First-principles data

amorphous Ge49As11Te40 was studied in r2SCAN with HSE06's shift (remark: a learned potential made the glass), where its refractive index at a wavelength of 1550 nm equals 4.798.

Within r2SCAN with HSE06's shift, a-Ge23Te38Se39 (remark: a learned potential made the glass) is found to have a refractive index at a wavelength of 1550 nm of 3.139.

a-Sb24Te76 was studied in r2SCAN with HSE06's shift (remark: a learned potential made the glass), where its refractive index at a wavelength of 1550 nm equals 4.906.

Within r2SCAN with HSE06's shift, a-Ge26As34Se40 (remark: a learned potential made the glass) is found to have a refractive index at a wavelength of 1550 nm of 3.122.

amorphous As23Ga23Ge21Se33 was studied in r2SCAN with HSE06's shift (remark: a learned potential made the glass), where its refractive index at a wavelength of 1550 nm equals 3.517.

amorphous Ge27Se56Te17 was studied in r2SCAN with HSE06's shift (remark: a learned potential made the glass), where its refractive index at a wavelength of 1550 nm equals 2.688.

Within r2SCAN with HSE06's shift, a-Sb40Te29Se31 (remark: a learned potential made the glass) is found to have a refractive index at a wavelength of 1550 nm of 4.249.

Within r2SCAN with HSE06's shift, a-Ge18As39Te28Se15 (remark: a learned potential made the glass) is found to have a refractive index at a wavelength of 1550 nm of 3.634.